Simulation summary

mitscherlichite (K$_2$CuCl$_4$·2H$_2$O) by HSE06 => calculated least direct gap 3.72 eV
BaSi$_2$O$_4$(OH)$_2$·2H$_2$O in P2$_1$/c by r2SCAN => hole mass (at 21° from a) 8.4 m_e, hole mass (along b) 13 m_e, hole mass (at 20° from [101]) 15 m_e
Sc$_5$SbS$_4$ in Immm by r2SCAN => width of hyperbolic range 0.00 eV, mean interband ε2 from 800 to 2500 nm 14
CaSc$_2$Se$_3$ in Immm by r2SCAN => shear modulus 45.6 GPa, Young's modulus 114 GPa, Poisson ratio 0.24, density 4.63 g/cm³, hydrostatic bulk modulus 74.1 GPa, universal anisotropy index 1.0
Ba$_2$WS$_5$ in I4mm by r2SCAN+rVV10 => shear modulus 21.6 GPa, Young's modulus 54.9 GPa, Poisson ratio 0.27, density 4.75 g/cm³, hydrostatic bulk modulus 40.2 GPa, universal anisotropy index 0.10
RbKSiOSeS in P$\bar{1}$ by r2SCAN+rVV10 => hole mass (at 26° from [1−10]) 1.3 m_e, hole mass (at 11° from [10−1]) 5.6 m_e, hole mass (at 10° from [111]) 28 m_e
LaNI in C2/m by r2SCAN+rVV10 => calculated band gap 0.81 eV
C15 PrOs$_2$ by r2SCAN => states at Fermi level with spin-orbit coupling 1.08 per eV per atom
trimanganese carbide in Cmcm by r2SCAN => magnetisation 0.62 T, spin polarisation at Fermi level -32 %
Au3Sn2Si in C2/c by r2SCAN => reflectance (450 nm) 57 %, reflectance (550 nm) 62 %, reflectance (633 nm) 64 %, reflectance (650 nm) 64 %
Pd$_{12}$AuSn$_3$ in P4/mmm by r2SCAN => states at the Fermi level per eV per atom of its element (Pd 4d) 0.71, states at the Fermi level per eV per atom of its element (Au 5d) 0.42, states at the Fermi level per eV per atom of its element (Sn 5s) 0.13, states at the Fermi level per eV per atom of its element (Sn 5p) 0.29
Zn$_2$Te$_3$O$_7$(TeO$_3$) in Pnma by r2SCAN => electrons per atom (filled shells, O 2p) 5.1, band centre from the valence band top (filled shells, O 2p) -3.06 eV
Cs$_3$Na$_2$Br$_5$ in Immm by r2SCAN+rVV10 => mean electron effective mass 0.38 electron masses
Na$_2$LiPaS$_4$ in P2/m by r2SCAN => mean Bader basin volume (Na) 9.3 Å³, mean Bader basin volume (Li) 3.9 Å³, mean Bader basin volume (Pa) 18.7 Å³, mean Bader basin volume (S) 33.2 Å³
Pu3Al in Pm-3m by r2SCAN => formation energy -0.32 eV per atom
Tl$_2$GeTe$_3$O$_{12}$ in R$\bar{3}$m by r2SCAN => electrons per atom (filled shells, Ge 4p) 1.0, band centre from the valence band top (filled shells, Ge 4p) -5.05 eV, electrons per atom (filled shells, Te 5s) 0.7, band centre from the valence band top (filled shells, Te 5s) -10.05 eV, electrons per atom (filled shells, Te 5p) 1.3, band centre from the valence band top (filled shells, Te 5p) -5.91 eV
InCr$_2$Se$_4$ in Fd$\bar{3}$m by r2SCAN => field gradient's asymmetry (Se) 0.00
Fr$_2$PdH$_4$ in P4$_2$/mnm by HSE06 => calculated band gap 4.25 eV
ZrTa3V8 in P3m1 by r2SCAN => elastic constant (C11) 239 GPa, elastic constant (C12) 176 GPa, elastic constant (C13) 159 GPa, elastic constant (C33) 255 GPa, elastic constant (C44) 29.2 GPa, elastic constant (C14) 0.9 GPa
Li$_2$Sr$_8$B$_{20}$O$_{36}$(B$_2$O$_5$)(OH)$_2$ in P$\bar{1}$ by r2SCAN => bulk over shear modulus 1.64, longitudinal sound speed 6.50 km/s, transverse sound speed 3.77 km/s, mean sound speed 4.18 km/s, Debye temperature 571 K, minimum lattice thermal conductivity 1.6 W/(m K)
Ca$_8$Pt$_2$Ga in C2/m by r2SCAN => nearest neighbours (Ca–Pt) 2.97 Å, nearest neighbours (Ca–Ga) 3.18 Å
Zr6Cu5Zn in Immm by r2SCAN => formation energy -0.14 eV per atom
NiSnTe in Pmn2$_1$ by r2SCAN => volume 21.6 Å³ per atom
AuTeI$_3$ in P1 by r2SCAN+rVV10 => volume 38.5 Å³ per atom
Pt$_3$Zn$_8$ in C2/m by r2SCAN => plasma frequency 5.87 eV, rms Fermi velocity 9.06 ×10⁵ m/s, resistivity times mean free path 13.5 ×10⁻¹⁶ Ω m², lowest plasma frequency 4.64 eV, highest plasma frequency 6.46 eV, resistivity times mean free path along best axis 11.2 ×10⁻¹⁶ Ω m²
Ag$_2$Cu$_3$F$_8$ in C2/m by HSE06 => calculated band gap 3.55 eV
Y$_4$Mg$_5$Co$_2$ in P2/m by r2SCAN => states at the Fermi level 0.70 per eV per atom
CsPbVBr₆ (cesium lead vanadium bromide) in C2 by r2SCAN+U+rVV10 => electron mass (along b) 8.0 m_e, electron mass (at 3° from a) 21 m_e
BaV$_2$O$_5$ in Pmmn by r2SCAN+U => quadrupole coupling size (V) 10.8 MHz, highest NQR line (V) 2.19 MHz
CaCrTi(PO$_4$)$_3$ in R3c by r2SCAN+U => largest spin moment within a sphere 2.39 μB, mean spin splitting in the top 1 eV of filled states 0.002 eV, mean spin splitting in the bottom 1 eV of empty states 0.001 eV, best other order less best altermagnet 0.5 meV per magnetic atom
UON in Pnma by r2SCAN shifted to the HSE06 gap => refractive index at long wavelengths 2.99, electronic permittivity 8.95, refractive index at 589 nm 3.50, birefringence at long wavelengths 0.128, birefringence at 589 nm 0.262, onset of direct absorption at 1 per μm 2.41 eV
CaMg2Se3 in Immm by r2SCAN with spin–orbit coupling => r2SCAN gap with the coupling 2.84 eV